We ran DFT-PBEsol on a neutral La-on-Ga antisite in LaGa3 (P63/mmc) (24-atom cell, Ga-rich) and found that its defect formation energy is 4.00 eV. We ran r2SCAN+SOC on a neutral In vacancy (site 1 of 4) in In4TeS3 (Pm) (32-atom cell, from the pure elements) and found that its defect formation energy is 3.38 eV. When a neutral O vacancy (next to 1 Cu, 2 Ga and 1 Sn) in CuSn2GaO4 (C2/m) (32-atom cell, from the pure elements) is calculated with r2SCAN+D3(BJ)-ATM, the defect formation energy is 4.51 eV. We ran DFT-HSE06 on the point defect Sc_Cu⁰ in ScCu₂Al₃ (P6/mmm, no. 191) (36-atom cell, from the pure elements) (remark: doubtful: it includes the strain energy of another functional's geometry) and found that its defect formation energy is 2.21 eV. When the point defect V_Ni⁰ (site 2 of 4) in La₂Ni₉Si (Cmmm, no. 65) (36-atom cell, from the pure elements) is calculated with PET-OMat-S (machine-learned potential), the defect formation energy is 1.55 eV. When the point defect V_Si⁰ (next to 9 Mo and 1 Ni) in Mo₉NiSi₆ (C2, no. 5) (32-atom cell, from the pure elements) is calculated with DFT (LDA) (remark: doubtful: it includes the strain energy of another functional's geometry), the defect formation energy is 3.57 eV. We ran r2SCAN+D3(BJ) on the point defect Te_Nb⁰ in ZrNbTe₄ (P-3m1, no. 164) (24-atom cell, from the pure elements) and found that its defect formation energy is 2.93 eV. When the point defect Ni_Fe⁰ (next to 3 Fe, 8 Ni and 1 Pd) in Fe₄PdNi₇ (P-1, no. 2) (24-atom cell, from the pure elements) is calculated with SevenNet-l3i5 (machine-learned potential), the defect formation energy is 0.07 eV. We ran DFT-HSE06 on the point defect V_C⁰ in beta-RbCO₂ (32-atom cell, from the pure elements) and found that its defect formation energy is 3.35 eV. We ran DFT-r2SCAN on the point defect Cuᵢ⁰ in Sc₃GaAl₄N₈ (Cm, no. 8) (32-atom cell, from the pure elements) and found that its defect formation energy is 5.25 eV. When a neutral Ni-on-Pt antisite in Ca3Pt2Ni7 (R-3m) (36-atom cell, from the pure elements) is calculated with DFT-PBEsol, the defect formation energy is 0.62 eV. When the point defect Zn_Ga⁰ in AgZnGaSe₃ (Cm, no. 8) (36-atom cell, from the pure elements) is calculated with DFT (LDA) (remark: doubtful: it includes the strain energy of another functional's geometry), the defect formation energy is 0.28 eV. When a neutral Fe-on-Pt antisite in Fe3Co2PtNi6 (Pmm2) (48-atom cell, from the pure elements) is calculated with DFT-r2SCAN, the defect formation energy is 0.67 eV. When a neutral Se vacancy (site 6 of 7) in Ti2Pt2Se7Te (Pm) (24-atom cell, from the pure elements) is calculated with rVV10, the defect formation energy is 1.63 eV. When a neutral Ni vacancy (site 2 of 3) in RuCo2Ni3Al6 (I4mm) (24-atom cell, from the pure elements) is calculated with PET-OMat-S (machine-learned potential), the defect formation energy is 1.59 eV. When a neutral Bi-on-In antisite in Pt9In2Bi (P4/mmm) (24-atom cell, from the pure elements) is calculated with mBEEF (remark: doubtful: it includes the strain energy of another functional's geometry), the defect formation energy is 1.75 eV.